According to r2SCAN ΔSCF on r2SCAN+rVV10 geometries, a surface Hf atom (bonded to 6 O, and to F of the adsorbate; 1.2 Å below the adsorbate-free surface's top heavy atom) beside reacted NF3 (split into N (on O) and 3 × F (on Hf)) on clean (001) face of HfO2 in the monoclinic phase (adsorbed at an areal density of 0.95/nm²) (remark: its lab check passed, but had no case like this; the surface is metastable, as it has a lower form; other products may be lower; less sure for a transition metal in a compound) has a Hf 4f7/2 binding energy shift relative to the substrate peak of 0.10 eV, an initial-state term of ΔEB(Hf 4f7/2) relative to the substrate line of -0.11 eV and a final-state contribution to the Hf 4f7/2 core-level shift relative to the substrate peak of 0.21 eV.